| compound | symmetry | case | functional | remark | result |
|---|---|---|---|---|---|
| Ti2SiGe | P2/m | Sb substituting for Ge, under +1.5% of biaxial strain in the (001) plane (on the ordered crystal's own axes), 1 in 6 | r²SCAN | doubtful: it includes the strain energy of another functional's geometry | energy of substitution 0.63 eV |
| NaLiV2O6 | #15 | - | PBEsol | - | formation energy -2.39 eV atom⁻¹ |
| Y2PBrCl2 | #47 | - | MACE-MPA-0 (machine-learned potential) | - | G_Hill 27.20 GPa; Hill-averaged Young's modulus 69.24 GPa; maximum phonon frequency at Γ (simulation cell) 243.7 cm^-1; alloy formation enthalpy from the P4/mmm parent compounds Y2PCl3 and Y2PBr3 0.120 meV/atom |
| In2Al2As3Sb | #38 | - | PET-OMAD-S (machine-learned potential) | - | bulk modulus B0 55 GPa |
| Bi2O2Se | #139 | - | PBE | - | calculated energy gap 0.49 eV |
| (11-20) Nb3VN4 surface | #187 | 5.8 Å thick film | SevenNet-l3i5 (machine-learned potential) | - | γ_surf 1.65 J m-2 |
| PbSiC2 | #156 | gallium-on-lead substitution (GaPb) (site 2 of 4), 25% Ga substitution | PBE | - | a 3.343 angstrom |
| CuFeI4 | #10 | sheet, 2-layer stack | rev-vdW-DF2 | - | electron work function 5.53 eV |
| Ga2AsSb | P3m1 | P substituting for As (site 3 of 3), 1 in 9 | PBEsol | - | a 4.145 angstrom; c-axis length 20.51 angstrom; mean dopant–neighbour distance over the 4 closest atoms 2.421 angstrom; lattice volume change on a per-atom basis -0.643 % |
| (100) WMoSi4 surface | #12 | 7.8 Å thick film | PBEsol | - | electron work function 4.51 eV |
| 1T-PtSSe | - | iodine-on-sulfur substitution (IS), substitution level 1/9 | PET-OMAD-S (machine-learned potential) | doubtful: it includes the strain energy of another functional's geometry | energy of substitution 0.90 eV |
| calcite-type ZnCO3 | - | neutral zinc vacancy (VZn), calculated in a cell of 40 atoms | PBEsol+D3(BJ) | - | calculated largest energy gap near the Fermi level 3.974 eV; calculated HOMO-LUMO energy gap ΔEHL 0.000 eV |
| Pt2Si | Fmmm | Fe substituting for Pt, under +1.2% of biaxial strain in the (110) plane, 1 in 16 | SevenNet-0 (machine-learned potential) | - | energy of substitution 0.72 eV |
| NaS2 | I-42d | (110) surface, 10.3 Å film | optB88-vdW | doubtful: it includes the strain energy of another functional's geometry | γ_surf 0.48 J m-2 |
| MgZn3S3Te | #156 | phosphorus-on-tellurium substitution (PTe), substitution level 1/4 | r2SCAN+D3(BJ)-ATM | doubtful: the moment doesn't fit the electron count, so bands are partly filled on this k-mesh | net spin magnetisation per cell 0.556 Bohr magnetons; largest atomic spin magnetic moment 0.079 Bohr magnetons |
| Sn4Sb2BrCl | #10 | - | PBE0 | doubtful: it includes the strain energy of another functional's geometry | alloy formation enthalpy from the R-3m parent compounds Sn2SbCl and Sn2SbBr 2.117 meV/atom |
| TaNbAl6 | C2/m | - | vdW-DF | - | calculated energy gap 0.00 eV |
| (100) In3PSb2 surface | #119 | 6.8 Å thick film | PBE | - | valence band maximum below the vacuum level 4.60 eV |
| GeSi5C5Sn | #156 | - | PBEsol | doubtful: it includes the strain energy of another functional's geometry | formation energy 0.22 eV atom⁻¹ |
| In3GaAs2Sb2 | #6 | tin-on-antimony substitution (SnSb) (4-fold site), 25% Sn substitution | PBEsol | - | density of electronic states g(E) within roughly 0.4 eV on either side of the Fermi level 0.386 states/eV per atom |
| Rh3Al | #194 | neutral aluminum antisite on the rhodium site (AlRh), calculated in a cell of 24 atoms | WC | - | density of electronic states g(E) within roughly 0.4 eV on either side of the Fermi level 0.958 states/eV per atom |
| (001) MgGeO3 surface | #12 | 6.2 Å thick film | PBEsol | - | mean distance to the closest neighbouring atom 1.884 angstrom; slab thickness between the outermost nuclei 4.199 angstrom; minimum atomic pair distance r_min 1.774 angstrom |
| Ba2TeS | P4/mmm | - | PBEsol | - | directional harmonic mean hole mass ⟨1/mh*⟩⁻¹ 0.379 mₑ; maximum phonon frequency at Γ (simulation cell) 135.1 cm^-1; alloy formation enthalpy from the Fm-3m parent compounds BaS and BaTe 89.55 meV/atom |
| InGaO3 | #161 | neutral indium antisite on the gallium site (InGa), 40-atom simulation cell, with respect to the elemental phases | PBEsol | - | E_form 1.02 eV |
| (110) CoPt2Ni surface | #47 | 4.3 Å thick film | PW91 | - | density of electronic states g(E) within roughly 0.2 eV on either side of the Fermi level 1.504 states/eV per atom; spin polarization around the Fermi energy -57.36 %; largest atomic spin magnetic moment 2.044 Bohr magnetons |
| BiSbTe3 | #160 | - | r2SCAN+rVV10 | doubtful: it includes the strain energy of another functional's geometry | formation energy -0.19 eV atom⁻¹ |
| lithium niobite (LiNbO2) | - | (11-20)-oriented surface, 7.2 Å thick film | r2SCAN+D3(BJ)-ATM | - | electron affinity χ 2.48 eV |
| Li2MnO2F | Cc | (010) surface, 4.4 Å film | PBEsol | - | valence band maximum below the vacuum level 4.09 eV |
| GaAl4P5 | R3m | (11-20) surface, 3.9 Å film | PBE | - | calculated energy gap 2.20 eV |
| HfTi3O8 | #71 | niobium-on-titanium substitution (NbTi) (site 2 of 2), 11.1% Nb substitution | LDA | - | calculated largest energy gap near the Fermi level 2.006 eV; calculated HOMO-LUMO energy gap ΔEHL 0.000 eV |
| Sb2Te3 | - | sheet | HSE06+D3(BJ) | - | electron affinity χ 3.90 eV |
| MgCdSe2 | #186 | - | PBE | - | cell volume per atom 28.4 Å³ per atom |